Computed values

DD-PBE0 on HSE06 geometries predicts that a Tc-on-Zr substitution in monoclinic zirconia (charge -3, spin 1, about C1 symmetry, nucleus: Zr with 7 O at 2.13 to 2.30 Å and 1 Tc at 2.71 Å, 2.71 Å from the atom with the most spin) (remark: hardly checked against measurements for such a metal; this charge is never the stable one; the ground state is unsure; the isotropic part lacks core polarization) has an anisotropic component (A∥ − A$_{iso}$)/2 of the ⁹¹Zr hyperfine tensor of 1.61 MHz.